DFT results

MgGa2SiN4 in Pmn21 by HSE06 => calculated direct band gap 4.53 eV, bandgap calculated with spin–orbit coupling (SOC) 4.45 eV
GaAl3P4 in P-43m, Ni on Al's site by the study of a defect (r2SCAN, against HSE06's band edges) => defect formation energy for a midgap Fermi level, minimized over the allowed atomic chemical potentials 1.87 eV
calcite-type GaBO3, neutral oxygen monovacancy, in the oxygen-rich limit by r2SCAN => ΔE_f 6.39 eV
Gd8Lu7VO24 in P-1 by r2SCAN => shear modulus G 71 GPa, E-modulus 185 GPa
TiTa2 in I4/mmm by r2SCAN => shear modulus G 40 GPa, E-modulus 110 GPa
β-HfMo2O8 in C2/c by r2SCAN+rVV10 => average volume per atom 12.7 A^3/atom
BaCu2Sb2 in P4/nmm, (112) surface by r2SCAN => ΔE_H* (r2SCAN) 0.101 eV
TaH2 in Fm-3m by r2SCAN => density 13.25 g cm⁻³, ΔE vs. competing phases 46 meV/atom, atomisation energy per atom 4.30 eV/atom, N(E_F) 0.34 per eV per atom
CuTaO3 in C2/m by HSE06 => average volume per atom 14.1 A^3/atom
CaTi2SnO6 in Amm2, (011) face by r2SCAN (remark: may be polar) => surface energy 1.08 J m-2
cubic GeTe in Fm-3m by rev-vdW-DF2 => ΔE_f -0.09 eV/atom [observed: GeTe (R3m): formation enthalpy -7.8 kcal/mol (298 K)]
Au2SnF8 in P-1 by r2SCAN => bulk modulus B 24 GPa
TiTaAlC in P-3m1 by r2SCAN => shear modulus G 128 GPa, E-modulus 309 GPa
ordered Ge0.125Si0.875 in P-43m, (100) face by r2SCAN (remark: may be polar) => surface energy 1.41 J m-2
InAlSe3 in P61 by HSE06 => calculated bandgap energy 2.63 eV
Sc2Zn16Ge in R3m, (10-10) surface by r2SCAN => surface energy 1.11 J m-2